hydrogenated a-C containing 36 atom % H (C96H54 supercell), one N2 molecule, bottleneck of a single cell, C17 ring, center 1.58 Å from nearest unperturbed host atom, min. contact N–H 2.01 Å
functional: r2SCAN+rVV10
remark: not checked against measurements; the glass is a bond-switching model; for the intact gas, which may also react with the glass
permeation activation energy E_P (maximum along the most favorable pathway through the glass, measured from the free gas): 1.99 eV
E_TS − E_min for diffusion (TS: highest point of the easiest path through the glass, min: lowest-energy site): 2.12 eV
permeation-barrier zero-point correction ΔE_ZPE: 0.06 eV

densified SiO2 glass, one HF molecule, closest guest–host pair H···O at 1.58 Å, in one cell's bottleneck, bounded by a ring of 10 Si plus 10 O and centred 1.87 Å from the nearest atom of the glass without the guest
functional: r2SCAN+rVV10
remark: not checked against measurements; the glass is a bond-switching model
permeation activation energy E_P (maximum along the most favorable pathway through the glass, measured from the free gas): 0.70 eV
E_TS − E_min for diffusion (TS: highest point of the easiest path through the glass, min: lowest-energy site): 1.22 eV
permeation-barrier zero-point correction ΔE_ZPE: 0.08 eV